* ordered GeTe0.5S1.5 in C2, monoclinic, +1% uniaxial deformation along [010], cell otherwise fixed: GGA-PBEsol median energy of the optical transitions 4.495 eV, energy relative to the unstrained cell 0.166 meV/atom, uniaxial stress, positive in tension 0.399 GPa
* PbNa2GeO4 in I222, orthorhombic: HSE formation energy -1.58 eV per atom
* Ba6Zn2HgIn3 in Immm: r²SCAN density of states within about 0.4 eV of the Fermi level 0.738 states/eV per atom
* HfCrN in P4/nmm, +1% uniaxial strain along [001]: r²SCAN lattice constant a 3.097 Å, lattice constant c 7.440 Å, density 11.38 g/cm³, mean distance to the nearest neighbour 2.138 Å, shortest distance from Cr to its first shell of neighbours 2.107 Å, longest distance from Cr to its first shell of neighbours 2.107 Å
* L10 NiFe in P4/mmm, tetragonal, +1.5% uniaxial strain parallel to [100]: GGA-PBEsol (remark: not the ground state) calculated band gap 0.00 eV
* MnSeO4 in Cmcm, orthorhombic, ε_biax = -0.75% in the (001) plane: GGA-PBEsol (remark: doubtful: the gap is so narrow that the bands may be crossed or inverted) calculated band gap 0.04 eV
* aluminum lead zirconium oxide Al2PbZrO6 in R3, rhombohedral: r²SCAN mean electron effective mass 2.06 electron masses
* CsHgScF6 in P312, on the lattice of CsHgGaF6: LDA (remark: doubtful) hole mass (harmonic mean over directions) 6.498 m_e
* Ir5Cu intermetallic in P4/mmm, tetragonal: PET-OMAD-S (machine-learned potential) shear modulus (Hill average) 193.4 GPa, Young's modulus (Hill average) 479.2 GPa, elastic constant C11 633.1 GPa, elastic constant C12 148.9 GPa, elastic constant C13 193.7 GPa, elastic constant C33 439.9 GPa
* ErV2 in P6/mmm: PBEsol+SOC largest spin moment on one atom 2.368 μB, largest orbital moment on one atom, in size 2.936 μB
* CaTiGe2O7 in C2, monoclinic, ε_biax = +1% in the (001) plane: GGA-PBEsol energy relative to the unstrained cell 1.230 meV/atom, mean in-plane stress, positive in tension 1.735 GPa
* RuPtCoAl3 intermetallic in P4mm, tetragonal: BLYP density of states within about 0.2 eV of the Fermi level 0.321 states/eV per atom, spin polarisation near the Fermi level 4.59 %, largest spin moment on one atom 0.317 μB
* hafnium tungsten nitride HfWN2 in P-6, hexagonal, ε_biax = -0.8% in the (10-10) plane: sX-LDA density of states within about 0.4 eV of the Fermi level 0.128 states/eV per atom
* Cu2HgSnS2Se2 in P1, triclinic, at 1 gigapascals: r²SCAN volume 22.6 Å³ per atom
* Sr4Pd2Au intermetallic in R3m, rhombohedral, R3m atomic arrangement with 50% mixed pairs: GGA-PBEsol density of states within about 0.4 eV of the Fermi level 0.535 states/eV per atom, energy relative to the R-3m order with 100% unlike pairs -8.880 meV/atom
* SrYZn2Ga2 intermetallic in P-3m1, trigonal: optB88-vdW (remark: doubtful: it includes the strain energy of another functional's geometry) formation energy -0.54 eV per atom
* CaB2O4 in Cccm, orthorhombic: MACE-MPA-0 (machine-learned potential) formation energy -2.77 eV per atom [measured: CaB2O4 (orthorhombic, Pbcn): formation enthalpy -2031 kJ/mol]
* In3SiSn4 in Cmmm, orthorhombic: GGA-PBEsol volume 24.9 Å³ per atom
* PbSiO3 in Pmmn, orthorhombic: LDA (remark: doubtful: it includes the strain energy of another functional's geometry) formation energy -2.08 eV per atom [measured: PbSiO3 (alamosite, P2/c): formation enthalpy -273.83 kcal/mol]
* aluminum molybdenum nitride AlMoN2 in P-3m1, trigonal, lattice fixed to that of CrMoN2: LDA density of states within about 0.2 eV of the Fermi level 0.274 states/eV per atom, mean Fermi velocity 6.077 10⁵ m/s
* cobalt manganese vanadium sulfide CoMnVS4 in Cm, monoclinic, UUD spin structure: MS-PBEl calculated band gap 0.00 eV
* TaMo15 intermetallic in Pm-3m, cubic, ε_biax = +1% in the (001) plane: HSE volume 15.7 Å³ per atom
* CrRhPtPd intermetallic in P4mm, tetragonal, ε_biax = -3% in the (100) plane: HSE net magnetic moment 0.00 μB per atom
* CuAu-ordered CuInS2, +1.6% biaxial strain in (001), no Poisson relaxation: r²SCAN+D3(BJ) energy relative to the unstrained cell 4.708 meV/atom, mean in-plane stress, positive in tension 2.502 GPa